DFT (PBEsol) predicts that V4SnN2O (space group P-6m2) has an atomic volume of 10.9 Å³/atom.
r²SCAN+rVV10 predicts that CoRuVSi3 (space group #160) (-1% biaxial strain in the (0001) plane) has an atomic volume of 13.7 Å³/atom.
AM05 predicts that HgCd3S4 (space group #215) has an atomic volume of 25.4 Å³/atom.
hybrid DFT (HSE06) predicts that HfZr2Pt3Ni3Zn3 (space group Imm2) has an atomic volume of 15.3 Å³/atom.
vdW-DF3-opt1 predicts that MgLi2Br4 (space group #65) (+2.25% shear strain between [100] and [001]) has an E_strain of 0.461 meV per atom and a shear stress σ_s of 0.289 GPa.
DFT (PBEsol) gives rhombohedral Bi (space group R-3m) (+3% uniaxial strain along [1-100]) (remark: doubtful: it relaxed to a cell whose proportions differ from the given one's by over 8%) an electronic DOS in a window of about ±0.2 eV centered on the Fermi energy of 0.092 states/eV per atom, an E_strain of 0.475 meV per atom and a uniaxial tensile stress (negative in compression) of -0.353 GPa.
hybrid DFT (HSE06) predicts that Cd2Mg2KP3 (space group #166) has an atomic volume of 23.9 Å³/atom.
DFT (PBEsol) predicts that SnTaSi2CGe3 (space group #8) has a lowest ω_opt(Γ) (< 0 if imaginary) of 40.26 cm⁻¹.
DFT (r2SCAN) predicts that PdPtMgSi (space group #47) (on the lattice of MgPtPdGe) has a mean distance to the closest neighbouring atom of 2.703 angstrom and a ⟨d⟩ from the Si site to its 12 NNs of 2.800 angstrom.
HSE12 predicts that SnCu4GeS6 (space group #8) (remark: doubtful) has a harmonic average of the effective mass of holes over crystal directions of 0.408 m₀.
DFT (PBEsol) predicts that RhAsSe (space group #29) has a K_0 of 151 GPa.
r²SCAN+D3(BJ)-ATM predicts that delafossite ScCuO2 (space group R-3m) (-2.4% uniaxial strain along [1-100], other dimensions held) (remark: without LO-TO splitting) has a highest-frequency Γ mode without LO–TO splitting of 722 cm⁻¹.
DFT (r2SCAN) predicts that Be4Se3O (space group #215) (+2% uniaxial strain along [110]) has a lowest ω_opt(Γ) (< 0 if imaginary) of 152.7 cm⁻¹, an orientationally averaged electronic relative permittivity ε_r,∞ of 5.471 and a polarization-averaged long-wavelength refractive index of 2.339.
DFT (PBEsol) gives CuZnHf2 (space group #123) a Debye temperature derived from elastic moduli of 223.2 K.
hybrid DFT (HSE06) gives Tl3Sr2BaS3Cl3 (space group #8) (+2% biaxial strain in the (001) plane) a calculated smallest direct gap of 3.305 eV.
hybrid DFT (HSE06) gives Hg2CuTi-type CoTi2Si (on the lattice of Ti2CoGa) (remark: doubtful) a calculated energy gap of 0.59 eV.